Calculated properties

formula & space group & system & functional & result \\
\hline
Si2Te3 & P-31m & sheet, 2 layers & r2SCAN+rVV10 & work function 4.73 eV \\
Ca1 In2 Pd4 & - & thin (100)-oriented layer, ca. 8 Å thick, in the ordered crystal's own setting & HISS & calculated bandgap 0.00 eV \\